{"formula": "ordered Mg₀.₅Zn₀.₅S", "sg": "I-42d, #122", "case": "+2% uniaxial strain along [110]", "xc": "HSE06", "remark": "without LO-TO splitting", "ω_max(Γ) [cm^-1]": 345}
{"formula": "ordered CdSe₀.₄Te₀.₆", "sg": "R3m, #160", "xc": "LDA", "enthalpy of formation [eV per atom]": -0.30}
{"formula": "AlGaNP", "sg": "P3m1, #156", "case": "at 4.5 GPa", "xc": "PBEsol", "computed electronic band gap [eV]": 0.00}
{"formula": "Zn₃CdMgTe₅", "sg": "R3m, #160", "xc": "HSE06", "computed Eg (direct) [eV]": 2.026}
{"formula": "TiSiC₂", "sg": "P-4m2, #115", "case": "-1% uniaxial strain along [110]", "xc": "PBEsol+DMFT", "largest screened d-shell local moment in the paramagnetic phase [Bohr magnetons]": 0.000, "largest instantaneous d-shell magnetic moment [Bohr magnetons]": 1.442}
{"formula": "MgAgZn2", "sg": "I4/mmm", "xc": "PBEsol", "room-temperature resistivity [uOhm cm]": 6.8}
{"formula": "CuF₃", "sg": "C2/m, #12", "case": "-1.6% biaxial strain in the (001) plane", "xc": "r2SCAN+rVV10", "volume per atom [Å^3/atom]": 11.6}
{"formula": "Al₂InN₃", "sg": "P3m1, #156", "case": "+2% uniaxial strain along [0001]", "xc": "r2SCAN-L", "volume per atom [Å^3/atom]": 12.2}